DFT results

crystal & symmetry & system & observed & method & result \\
\hline
Al$_5$BN$_4$P$_2$ & P3m1, no. 156 & point defect $\mathrm{As_{P}}$ (3-fold site), sublattice concentration 1/8 & - & r2SCAN meta-GGA & density of states within about 0.4 eV of the Fermi energy 0.094 states/eV per atom \\
(110)-oriented fcc iridium surface & Fm-3m, no. 225 & 8.2 Å thick layer & work function = 5.42 eV (fcc, single crystal, (110) face, field emission retarding potential) & DFT (PBE) & WF 5.0 eV \\
Li$_3$Zn & Fm-3m, no. 225 & point defect $\mathrm{As_{Zn}}$, sublattice concentration 1/8 & - & optB88-vdW & density of states within about 0.4 eV of the Fermi energy 0.382 states/eV per atom \\
HfZrN$_2$ & P-6m2, no. 187 & - & - & DFT-LDA & density of states within about 0.4 eV of the Fermi energy 0.265 states/eV per atom \\